Simulation summary

LaTaN<sub>2</sub>Se [P4mm, tetragonal] was studied in r²SCAN, where its calculated minimum direct energy gap equals 0.95 eV.
Within PBEsol, for the best-conducting or the mean polarisation, TiMoRe [P-3m1] (wavelength: 633, thickness: 10) (remark: above a zero of ε1 at 2.76 eV that is too damped to count) is found to have an energy ħω_pl of the lowest plasma resonance (highest-conductivity or mean polarisation) of 11.05 eV.
Within r²SCAN, LaTiNbO<sub>6</sub> [R3, rhombohedral] is found to have a maximum phonon frequency ω<sub>max</sub> at the Gamma point (no NAC) of 881 1/cm.
ZrICl<sub>3</sub> [Pc, monoclinic] was studied in HSE06+D3, where its calculated electronic band gap equals 3.25 eV.